Computed values

crystal, system, method, remark, result
a-InGaO (In:Ga = 1:5), "Ga atom (neighbours O at 1.79, 1.83 and 1.87 Å; H at 1.64 Å; nearest metal Ga at 3.04 Å; 1.64 Å from the defect) at an O vacancy holding one H (charge +1; as H on metal; the missing O was bonded to 1 In and 2 Ga; nearest metals Ga at 1.7 Å, Ga at 1.8 Å, In at 2.6 Å, Ga at 3.3 Å and In at 3.7 Å)", r2SCAN, "such values missed their lab check; a learned potential made the glass; the sign means little, as η is near 1", ⁷¹Ga quadrupole coupling constant (C_Q) -11.4 MHz; quadrupolar asymmetry parameter ηQ 0.98
α-quartz SiO2(10-10) with 7.6 vicinal silanols per nm², "etch step (*O)3Si(OH) + HF(g) + NH3(g) → (*O)2SiF(OH) + *OH + NH3(g) (HF breaking the Si-O back bond, with NH3 as the proton's relay), 1.31 nm² cell", HSE06-D3(BJ)//r2SCAN+rVV10 with a CCSD(T) cluster correction, r2SCAN+rVV10 missed its lab check on barriers; a better way to the gas may need less; a higher saddle may lie on the way; a proton is already shared or passed in the adsorbed state, "overall Ea (max. rise from any state to a later one, incl. desorption) 2.04 eV"
transition state in the aqueous cleavage of the Si-N bond of Si(NH2)2(OH)-NH2 (a cluster model of silicon nitride) by water (helped by NH3), "3 further explicit waters, etchant at 1 mol/L, direct path with no adduct; at this point: Si-O forms, Si-N breaks and H transfer", B3LYP-D4/C-PCM, -, Si–N distance to the leaving group 1.932 angstrom; imaginary frequency magnitude 150 cm⁻¹; Si-O distance (forming bond) 2.358 angstrom; angle of the bond being formed to the leaving-group bond 174 degrees
Al2O3 on (0001) Al0.25Ga0.75N, O atom (bonded to 4 Al at 1.89 to 2.03 Å; 2.3 Å from the defect's centre; 3.1 Å into the amorphous Al2O3 from the interface at the N face (000-1) of Al0.25Ga0.75N) at an O vacancy (charge +2; 1.7 Å into the amorphous Al2O3 from the interface at the N face (000-1) of Al0.25Ga0.75N) in a stack, r2SCAN ΔSCF on HSE06 geometries, atoms' shifts narrowly missed their lab check; one small model of the interface; the glass has partly ordered; includes a wider rearrangement of the stack, O 1s CLS vs. the same atom with the defect absent 1.81 eV
the reactant complex of the gas-phase ligand exchange AlH(CH3)2 + Al(N(CH3)2)3 → Al(N(CH3)2)(CH3)2 + AlH(N(CH3)2)2, singlet, PW6B95-D3(BJ)//ωB97X-D3(BJ), not checked against measurements, enthalpy relative to the separated reactants at 298 K -146.0 kJ/mol
bare Ir(111) surface, "band of the skeletal bend at CH bonded to two C and Ir (mixed with the antisymmetric Ir-C stretch of CH bonded to two C and Ir; the 3rd highest in wavenumber of 4 such; one mode per cell) at the reacting site after the step RuCp2 → Ru(C5H5)* + C5H5*, 1.0 nm² surface cell", PBEsol, not checked against measurements; the product may have lower forms, infrared band strength per cell for out-of-plane polarisation 0.0 km/mol
reaction Si3H8* → SiH3SiH2* + SiH3* on Si-terminated CoSi2(111) precovered with 1.3 iPr-amd per nm², "1.49 nm² cell, iPr-amd: N,N'-diisopropylacetamidinate", r2SCAN+rVV10//rev-vdW-DF2, not checked against measurements, reaction energy with each species adsorbed separately -1.76 eV
aqueous equilibrium [Sr(C2H5O7P2)(H2O)7]⁻ ⇌ [Sr(C2H4O7P2)(H2O)5]²⁻ + 2 H2O + H⁺, "ligand, in any protonation state: 1-hydroxyethane-1,1-diphosphonate", PBE0-D3(BJ)/SMD//B3LYP-D4 with no outer waters and a literature proton hydration energy, the same calculation in ωB97M-V/SMD missed its lab check; the method's mean absolute error on like measurements is 4.1 log units, pK_a at 25 °C 14.2